Calculated properties

the aqueous half-reaction [Cu(C4H13N3)(H2O)2]²⁺ + e⁻ ⇌ [Cu(C4H13N3)(H2O)]⁺ + H2O, ligand, in any protonation state: diethylenetriamine by r²SCAN-D4/SMD//B3LYP-D4 with 12 explicit outer waters (remark: the method's mean absolute error on like measurements is 0.30 V) => standard reduction potential vs SHE -0.58 V
clean RuAl(110) surface, O atom (bonded to C and Ti) of intact adsorbed Ti(OMe)4, coverage 1.00 per nm² by r²SCAN on r²SCAN+rVV10 geometries => Bader charge of O (ground state) -1.16 e, Bader charge of O (with the core hole, counting its charge) -0.70 e, adsorbate's gain of Bader electrons with the core hole (which overstates the charge transfer) 0.63
cubic OsAl (Pm-3m), Al_Os-V_Os pair by DFT-PBEsol (remark: the same calculation in r2SCAN missed its lab check on diffusion in compounds) => effective formation energy (stoichiometric crystal at 300 °C) 2.47 eV
an isolated pair of neutral F and Ar atoms, lowest electronic state found, relative to the separate atoms by scalar-relativistic MP2 (remark: not checked against measurements) => interaction energy (0.1 Å apart) 11920.8 eV, interaction energy (0.125 Å apart) 8369.3 eV, interaction energy (0.15 Å apart) 6174.3 eV, interaction energy (0.2 Å apart) 3643.4 eV, interaction energy (0.25 Å apart) 2291.9 eV, interaction energy (0.3 Å apart) 1521.6 eV
Ir(C2H4)–acac bond cleavage in Ir(C2H4)(acac)*, leaving Ir(C2H4)* and acac*, on Ir(111), acac: acetylacetonate by optB88-vdW//rev-vdW-DF2 (remark: the same calculation in rev-vdW-DF2 missed its lab check; no saddle, and the path may rise further) => energy of the proposed path's top above the adsorbed reactant 0.45 eV
low quartz (SiO2), defect pair of a B substitutional on Si and a Ge substitutional on Si (B_Si–Ge_Si), charge +1, spin 1, about C1 symmetry, nucleus: B with 4 O at 1.41 to 1.46 Å, part of the defect, 1.46 Å from the atom with the most spin by hybrid DFT (HSE06) (remark: HSE06, which gave the structure, may spread the hole too far; in a test radical the isotropic part was over 25% off the all-electron value) => isotropic ¹¹B hyperfine coupling a -18.5 MHz, axial ¹¹B hyperfine coupling b (A∥ = a + 2b) 1.17 MHz
a Si dangling bond (backed by three C) with added H near the interface of SiO2 on 4H-SiC(1-100), 0.4 Å into the 4H-SiC from interface 2 by DFT (r2SCAN) (remark: one site in one model; shallow levels aren't counted; a lower structure may be missing) => stable charge across the gap of 4H-SiC 0.00 e
*CCO → *C2 + *O on Ru(0001) predosed with oxygen to 13.8 atoms nm⁻², 1.02 nm² cell by harmonic transition-state theory on rev-vdW-DF2 (remark: this method missed its lab check on clean surfaces' barriers) => log10 of the forward rate constant in s⁻¹ (200 °C) -34.3, log10 of the forward rate constant in s⁻¹ (300 °C) -26.2, log10 of the forward rate constant in s⁻¹ (400 °C) -20.5, log10 of the backward rate constant in s⁻¹ (300 °C, per site at unit coverages) 6.5
amorphous-phase Al2O3, reaction Al-O + NH3 → Al-NH2 + H-O of one molecule with one Al-O bond, at the bond with the lowest transition state found by r²SCAN on r²SCAN+rVV10 geometries (remark: barely checked against measurements; a learned potential made the glass; probably about 0.2 eV too low, to judge by coupled cluster on molecules; the search is unsure in glasses with a metal; the molecule may have easier ways to react) => activation barrier (from the molecule's lowest state beside the bond) 0.82 eV
cubic Cu (Fm-3m), substitutional W-Cl pair (both on Cu sites), 108-site supercell, 2.47 Å apart, on lattice sites 2.53 Å apart, sharing 4 host neighbours by DFT (r2SCAN) => change in the relaxation volume on pairing -0.5 Å³, largest displacement of a host atom 0.17 Å, Bader charge of W 0.62 e, shortest W-Cu distance 2.56 Å, displacement of W off the lattice site 0.04 Å, Bader charge of Cl -0.63 e
amorphous Ga-Zn oxide (Ga:Zn = 2:1), Ga atom (neighbours O at 1.82, 1.84 and 1.93 Å; H at 1.60 Å; nearest metal Ga at 2.71 Å; 1.6 Å from the defect) at an O vacancy holding one H (charge 0; as H on metal; the missing O was bonded to 3 Ga; nearest metals Ga at 1.6 Å, Ga at 2.1 Å, Ga at 2.1 Å, Zn at 3.4 Å and Ga at 3.5 Å) by DFT (r2SCAN) (remark: not checked against measurements; a learned potential made the glass; this method's Ga and In couplings were 30 to 70% too small in two measured radicals; the isotropic part lacks core polarization; this form is never the stable one in HSE06) => isotropic ⁶⁹Ga hyperfine coupling 760 MHz, principal ⁶⁹Ga hyperfine value (smallest in size) 731 MHz, principal ⁶⁹Ga hyperfine value (middle in size) 734 MHz, principal ⁶⁹Ga hyperfine value (largest in size) 815 MHz
freestanding HfO2 membrane with (101) faces and 6 cation layers, derived from the tetragonal P42/nmc polymorph, indexed on a 3.6 × 3.6 × 5.2 Å cell, bare, doped with 1 Ba for Hf and 1 O vacancy per 45 Å² cell, dopants in the middle layers by r²SCAN+rVV10 (remark: not checked against measurements; includes the doped film's leaving its phase) => mean effective coordination number of Ba 8.0, mean bond length of Ba 2.580 Å, mean Bader charge of Ba 1.54 e, shortest distance from Ba to O vacancy 4.13 Å, mean change in the bond vectors far from the dopants 0.54 Å
[CrOF4(OH)]⁻(aq), octahedral, singlet by ωB97M-V/SMD//B3LYP-D4 with no outer waters => intrinsic atomic orbital charge on Cr 1.65 e, mean intrinsic atomic orbital charge per F ligand -0.57 e, intrinsic atomic orbital charge on the hydroxide ligand -0.15 e, intrinsic atomic orbital charge on the oxo ligand -0.20 e, intrinsic atomic orbital charge on the most positive H 0.426 e
the gas-phase reaction ZnMe(OEt) → ZnMe + OEt by PBE0-D3(BJ) (remark: not checked against measurements) => bond dissociation enthalpy at 298 K 341.5 kJ/mol, reaction entropy at 298 K and 1 bar 153 J/(mol K)
the aqueous reaction H2O + H15FOSi10 (SMILES O[Si]1(F)[SiH]2[SiH2][SiH]3[SiH2][SiH]([SiH2]2)[SiH2][SiH]1[SiH2]3) → H17FO2Si10 (SMILES O[Si](O)(F)[SiH]1[SiH2][SiH]2[SiH2][SiH2][SiH2][SiH]([SiH2]2)[SiH2]1), undissociated molecules at 1 mol/L in pure water, no explicit solvent by DLPNO-CCSD(T)/CBS//B3LYP-D4 plus ωB97M-V/SMD solvation (remark: checked against only a few measurements) => Gibbs energy of reaction at 25 °C -70.1 kJ/mol
SrBr⁻ → Br⁻ + Sr (gas phase) by ωB97M-V//ωB97X-D3(BJ) (remark: not checked against measurements) => dissociation energy at 0 K 1.47 eV
amorphous 2:1:3 indium-gallium-zinc oxide, O atom (bonded to 2 In and 1 Zn; 2.09 Å from the defect) at interstitial H (charge -1; as a hydroxyl; nearest metals Zn at 2.5 Å, Zn at 2.5 Å, Zn at 2.6 Å, In at 2.7 Å and In at 2.7 Å) by HSE06 on r²SCAN geometries (remark: such values missed their lab check; a learned potential made the glass; metals trap two of the electrons, and in HSE06 such forms are almost never as stable as charge +1; includes a lasting rearrangement of the glass) => quadrupole coupling C_Q of ¹⁷O -6.17 MHz
an isolated pair of neutral C and In atoms, lowest electronic state found, head-on collision, by centre-of-mass energy by scalar-relativistic MP2 (remark: not checked against measurements) => distance of closest approach (at 1 eV) 1.608 Å, distance of closest approach (at 3 eV) 1.507 Å, distance of closest approach (at 10 eV) 1.328 Å, distance of closest approach (at 30 eV) 1.102 Å, distance of closest approach (at 100 eV) 0.840 Å, distance of closest approach (at 300 eV) 0.630 Å
GaAs(110) slab with each top Ga terminated by a single OH and each top As by a single H, surface O atom (bonded to H and Ga; level with the surface's top heavy atom; one of 6 alike) by r²SCAN+rVV10 (remark: the surface is metastable, as it has a lower form) => bond length O-H 0.96 Å, bond length O-Ga 1.82 Å
cubic Y2O3 (Ia-3), Pd on Y's site, on the 8a site with 6 O neighbours at a mean 2.28 Å by hybrid DFT (HSE06) => zero phonon line (electron capture at charge 0) 3.19 eV, relaxation energy (electron capture at charge 0) 1.50 eV, mean phonon energy (electron capture at charge 0) 61 meV, lower bound on the Huang Rhys factor (electron capture at charge 0) 24.5, classical barrier to nonradiative capture (electron capture at charge 0) 0.47 eV, emission peak if radiative (electron capture at charge 0) 1.68 eV
pre-reaction complex of the gas-phase protolysis TiI4 + CH3CH(CH3)OH → Ti(CH3CH(CH3)O)I3 + HI, singlet by ωB97X-D3(BJ) => entropy at 298 K and 1 bar relative to the separated reactants -164.3 J/(mol K), total Hirshfeld charge on the first reactant's atoms -0.20 e
hexagonal Hf5Al3 (P63/mcm) by r²SCAN+rVV10//rev-vdW-DF2 (remark: has imaginary modes) => harmonic enthalpy of formation at 298 K -0.338 eV/atom
non-crystalline InGaZnO4 formed by cooling at 3 kelvin per picosecond, O atom (neighbours Ga at 1.84 Å (which has 4 O), Zn at 1.99 Å (4 O), Zn at 2.05 Å (4 O), Zn at 2.10 Å (4 O)), defect-free, quenched sample 3 by r²SCAN ΔSCF (remark: not checked against measurements; a learned potential made the glass) => core-level O 1s binding-energy shift (relative to its element's mean in the defect-free film) 0.35 eV
gaseous ZnCpMe, name: (cyclopentadienyl)(methyl)zinc by r²SCAN-D4//ωB97X-D3(BJ) (remark: not checked against measurements; the ion is at best metastable) => adiabatic electron affinity (the anion is rearranged) -0.07 eV, anion vertical detachment energy (the anion is rearranged) 0.95 eV